According to RPBE, B diffusion along the Σ3 (110) twist grain boundary in bcc Mo (remark: the same calculation in r2SCAN missed its lab check) has a solute segregation energy from the preferred site in bulk molybdenum (negative for binding) of -1.17 eV.